First-principles data

1. orthorhombic boron antimonide (space group Fmm2), freestanding sheet, 1 layer: rev-vdW-DF2 electron affinity 4.31 eV
2. B1 muriate of potash, (110)-oriented surface, 11.3 Å film: r2SCAN electron affinity 0.94 eV [observed: KCl (Fm-3m): electron affinity 0.413 eV]
3. LiSi2N3 (space group Cmc21), (110) surface, 4.6 Å film: PBEsol electron affinity 1.99 eV
4. HfZrPtS₆, neutral hafnium antisite on the platinum site in a sheet, 36-atom cell: HSE06@PBE electron affinity 4.80 eV
5. monoclinic Na₂LiRh₃O₆ (space group C2/m), (010)-oriented surface, 14.1 Å film: r2SCAN electron affinity 3.43 eV
6. trigonal Ga₃PAsSb (space group P3m1), (112̄0)-oriented surface, 4.1 Å film: PBEsol electron affinity 3.76 eV
7. GaP, (110) film, about 12 Å thick, with Sb for the outermost P: PW91 electron affinity 3.70 eV
8. GeSi2N4 (space group P21/m), (010) surface, 4.4 Å film: revPBE electron affinity 5.02 eV
9. InGa₂Se₂S, freestanding sheet: PBE+D3(BJ) electron affinity 4.02 eV
10. CuPt-ordered GaP₀.₅As₀.₅, (112̄0)-oriented surface, 5.9 Å film: PBEsol electron affinity 4.98 eV
11. rhombohedral gallium monosulfide (space group R3m), freestanding sheet, 2 layers: LDA electron affinity 4.17 eV
12. lithium fluoride, (001)-oriented film, about 10 Å thick, with Na for the outermost Li: PBEsol electron affinity 0.66 eV